Ba4AuPSeS (space group Pm) was studied in DFT (PBEsol), where its volume equals 35 Å³/atom.
Within HSE06 hybrid DFT, TaWN (space group P4/nmm, no. 129) is found to have a volume of 12 Å³/atom.
Within r2SCAN meta-GGA, Nb3W4Mo (space group P4/mmm, no. 123) is found to have a density of states within about 0.4 eV of the Fermi level of 0.509 states/eV per atom.
MgScInS4 (space group Imma, no. 74) was studied in HISS, where its computed widest gap near the Fermi level equals 2.245 eV and its computed gap between filled and empty levels equals 2.245 eV.
A neutral Pt vacancy (site 2 of 4) in Pt9In2Bi (space group P4/mmm) (24-atom cell, from the pure elements) was studied in r²SCAN+SOC (remark: doubtful: it includes the strain energy of another functional's geometry), where its formation energy equals 0.8 eV.
The (111) surface of UGe3 (space group Pm-3m) (7.2 Å film) was studied in HSE06 hybrid DFT (remark: doubtful: it includes the strain energy of another functional's geometry), where its surface energy equals 1.2 J/m2.
Within r²SCAN+rVV10, the GaAl4P2As3(1 0 0) surface (space group I-4m2, no. 119) (5.9 Å thick layer) is found to have an electron affinity of 5.0 eV.
BaTaNb3O6 (space group I4/mmm, no. 139) was studied in vdW-DF-C09, where its density of states within about 0.4 eV of the Fermi level equals 0.261 states/eV per atom.
Within r2SCAN meta-GGA, ordered Sn0.5Ge0.5O2 (space group Cmmm, no. 65) is found to have a lattice constant a of 6.428 Å, a lattice constant b of 6.544 Å and a lattice constant c of 3.043 Å.
A sheet of Zr2Sn3S5Se5 (space group Cm) (1 layer) was studied in r²SCAN+D3(BJ), where its mean distance to the nearest neighbour equals 2.598 Å, its height between the outermost atoms equals 3.360 Å, its lattice constant a equals 3.738 Å and its lattice constant b equals 32.58 Å.
L12 FePd3 (space group Pm-3m) was studied in PBEsol+DMFT, where its largest lasting moment of a d shell in the paramagnet equals 3.022 μB and its largest instantaneous moment of a d shell equals 3.126 μB.
Sr4Sb2O (space group I4mm, no. 107) was studied in DFT (PBEsol), where its formation energy equals -1.6 eV/atom.
Within vdW-DF2, Cu7BiO12 (space group Im-3, no. 204) is found to have a density of states within about 0.4 eV of the Fermi level of 0.441 states/eV per atom.
Nb2V3W3 (space group Cmmm, no. 65) was studied in r2SCAN meta-GGA, where its density equals 11.97 g/cm³, its mean distance to the nearest neighbour equals 2.680 Å, its lattice constant a equals 8.710 Å, its lattice constant b equals 9.007 Å, its lattice constant c equals 3.148 Å and its mean distance from V to its 8 nearest neighbours equals 2.714 Å.
Within DFT (PBEsol), SrCaNI (space group R-3m, no. 166) is found to have a volume of 24 Å³/atom.
Within r2SCAN meta-GGA, a neutral Al vacancy (site 4 of 4) in Ga3Al5As8 (space group Cm) (32-atom cell) (remark: doubtful: the moment doesn't fit the electron count, so bands are partly filled on this k-mesh) is found to have a net spin moment of the cell of 1.37 μB and a largest spin moment on one atom of 0.225 μB.